Task: estimate the BEEF-vdW result for Ta8ZrNb in P-1.
Answer: volume 19 Å^3/atom

Task: estimate the PET-MAD-S 1.6+D3(BJ) (machine-learned potential) result for Sr2SSe in #123.
Answer: average lattice thermal conductivity at 300 K 10.35 W/m-K, lattice thermal conductivity κ⊥ (normal to c) at 300 K 10.74 W/m-K, lattice thermal conductivity parallel to c (300 K) 9.570 W/m-K and Tr(κL)/3 at 300 K with zero isotopic mass variance 10.60 W/m-K

Task: estimate the HSE06 result for In2AlGaSe4 in #5 (remark: doubtful: it includes the strain energy of another functional's geometry).
Answer: formation enthalpy -0.6 eV per atom

Q: What does r2SCAN give for Sn5GeSi3C3 in #8 (+1% biaxial strain in the (010) plane)?
A: The volume is 21 Å^3/atom.

Q: What does PBEsol give for NiRhF6 in R-3 (-2.4% biaxial strain in the (0001) plane)?
A: The D(E) averaged from about 0.2 eV below to about 0.2 eV above EF is 0.801 states/eV per atom, the near-EF spin polarization is -50.14 %, the largest single-site spin moment (m_max) is 1.737 μ_B, the energy difference ΔE with respect to the unstrained lattice is 2.542 meV/atom and the ⟨σ∥⟩ (tension positive) is -1.447 GPa.

Q: What does HISS give for MoP2 in C2/m?
A: The ΘD (elastic) is 663.5 K.

Q: What does r2SCAN give for VNbCSn in P-6m2?
A: The computed E_gap is 0.0 eV.

Q: What does TASK give for MgZrTiO5 in #36 (at 2 GPa)?
A: The computed lowest direct band-gap energy E_dir is 4.297 eV.

Task: estimate the r2SCAN result for PtCo3Si4 in #146.
Answer: formation enthalpy -0.4 eV per atom

Task: estimate the HSE06 result for MgSe in #136 (+1.12% shear strain between [001] and [110]).
Answer: computed E_gap 3.6 eV
Experimentally, unstrained MgSe (zinc blende, F-43m) has a band gap of 4.05 eV (300 K).

Task: estimate the LDA result for HfCuAg3Zn in #160.
Answer: D(E) averaged from about 0.2 eV below to about 0.2 eV above EF 0.281 states/eV per atom

Task: estimate the SevenNet-0 (machine-learned potential) result for K2PtTe2 in #36.
Answer: lowest optical phonon frequency at Γ (imaginary shown as negative) 11.40 1/cm